First-principles data

According to r²SCAN, a Ga atom (bonded to 5 O; 3.60 Å from the defect) at an O vacancy (charge 0; the missing O was bonded to 1 In, 1 Ga and 2 Zn; nearest metals Ga at 1.5 Å, Zn at 1.7 Å, In at 2.3 Å, Zn at 2.6 Å and Zn at 3.3 Å) in InGaZnO₄ (amorphous) (remark: not checked against measurements; a learned potential made the glass; with the core hole its sign may differ) has an initial-state ΔBE(Ga 1s) vs. the Ga mean in the defect-free film of -0.19 eV and an initial-state Ga 1s core-level binding energy shift relative to the same atom in the defect-free structure of 0.07 eV.